At the r2SCAN+rVV10 level, AlBiBaSe₄ [#11] shows a ρ of 5.68 g/cm³.